crystal & space group & case & method & remark & A$_{iso}$(⁶⁹Ga) [MHz] & ⁶⁹Ga anisotropic hyperfine parameter b (A∥ = a + 2b) [MHz] \\
\hline
gallium(III) nitride & - & substitutional F impurity at the N site adjacent to a substitutional Mg impurity at the Ga site, charge 0, spin 1/2, about C1 symmetry, nucleus: Ga with 4 N at 1.94 to 1.95 Å, 3.14 Å from the atom with the most spin & PBEsol on HSE06 geometries & this charge is never the stable one; the isotropic part lacks core polarization & 84.4 & 3.18 \\
β-gallia & C2/m, monoclinic & substitutional C impurity at the O site adjacent to a substitutional Fe impurity at the Ga site, charge +1, spin 2, on the Ga site with 6 O at a mean 2.00 Å and the O site with 3 Ga at a mean 1.87 Å, about Cs symmetry, nucleus: Ga with 4 O at 1.83 to 1.86 Å, 3.35 Å from the atom with the most spin, mean of 2 alike & DD-PBE0 on HSE06 geometries & may be spin-contaminated; the isotropic part lacks core polarization & 8.22 & 0.95 \\